Computed values

[r²SCAN+rVV10] Ba2ZnAsN [No. 123]: net magnetic moment = 0.00 μB/atom
[r2SCAN meta-GGA] YBi3(AsO4)4 [No. 115]: net magnetic moment = 0.00 μB/atom
[r²SCAN+D4] bismuth telluroiodide (BiTeI) [No. 156]: net magnetic moment = 0.00 μB/atom
[DFT-LDA] PrCoGa3 [No. 107] (remark: 4f moments left out): net magnetic moment = 0.00 μB/atom
[r²SCAN+U] La2CoAlO6 [No. 148]: net magnetic moment = 0.00 μB/atom
[GGA-PBE] Mg3Pd [No. 194]: net magnetic moment = 0.00 μB/atom
[r2SCAN meta-GGA] Zr2N2Te [No. 164]: net magnetic moment = 0.00 μB/atom
[r²SCAN+rVV10] NiInAsO6 [No. 149]: net magnetic moment = 0.00 μB/atom